First-principles data

We ran DD-PBE0 on HSE06 geometries on mercury at the aluminum position (HgAl) in Al1 N1 (charge 0, spin 1/2, about C3v symmetry, nucleus: N with 4 Al at 1.91 to 1.92 Å, 5.25 Å from the atom with the most spin) and found that its a_iso(¹⁴N) is 4.77 MHz, its axial part b of the ¹⁴N hyperfine interaction (A∥ = a_iso + 2b) is 1.41 MHz, its ¹⁴N quadrupole coupling constant e²qQ/h is 0.22 MHz and its spin density integrated over the atom's Voronoi cell is 0.027 electrons. We ran HSE06 hybrid DFT on an oxygen–vacancy defect pair (ON–VN) in B1 N1 (space group F-43m) (charge +1, spin 1/2, about Cs symmetry, nucleus: N with 4 B at 1.54 to 1.56 Å, 2.54 Å from the atom with the most spin, mean of 2 alike) (remark: this charge is never the stable one) and found that its a_iso(¹⁴N) is 12.7 MHz, its axial part b of the ¹⁴N hyperfine interaction (A∥ = a_iso + 2b) is 1.98 MHz, its spin density integrated over the atom's Voronoi cell is 0.033 electrons, its integrated s spin density inside the atomic PAW sphere is 0.004 electrons and its p-orbital spin population in the atom's PAW sphere is 0.020 electrons. We ran HSE06 hybrid DFT on interstitial rhodium (Rhᵢ) in Ga1 N1 (charge +1, spin 1, about C3v symmetry, nucleus: N with 4 Ga at 1.92 to 2.13 Å and 1 Rh at 2.22 Å, 2.22 Å from the atom with the most spin, mean of 3 alike) and found that its a_iso(¹⁴N) is 12.7 MHz, its axial part b of the ¹⁴N hyperfine interaction (A∥ = a_iso + 2b) is 1.75 MHz, its ¹⁴N quadrupole coupling constant e²qQ/h is 1.03 MHz, its EFG asymmetry parameter η is 0.01, its spin density integrated over the atom's Voronoi cell is 0.059 electrons and its integrated s spin density inside the atomic PAW sphere is 0.008 electrons. We ran PBEsol on HSE06 geometries on cadmium at the silicon position (CdSi) in beta-Si₃N₄ (charge 0, spin 1, about Cs symmetry, nucleus: N with 3 Si at 1.74 to 1.77 Å, 2.86 Å from the atom with the most spin, mean of 2 alike) and found that its a_iso(¹⁴N) is 1.50 MHz, its axial part b of the ¹⁴N hyperfine interaction (A∥ = a_iso + 2b) is 2.18 MHz, its ¹⁴N quadrupole coupling constant e²qQ/h is -1.45 MHz and its spin density integrated over the atom's Voronoi cell is 0.082 electrons.